HSE06 with spin-orbit coupling gives wurtzite CdTe (P63mc) an overall uniaxial spin fraction at the conduction band minimum in HSE06 of 50 %, a ΔE_valley (VBM, HSE06) of 0.000 meV and a difference between the minimum direct gap and the fundamental gap (HSE06+SOC) of 0.00 eV.
HSE06 with spin-orbit coupling gives Ag3Al2Te4I (I-4m2) an overall uniaxial spin fraction at the conduction band minimum in HSE06 of 50 %, a ΔE_valley (VBM, HSE06) of 0.000 meV and a difference between the minimum direct gap and the fundamental gap (HSE06+SOC) of 0.00 eV.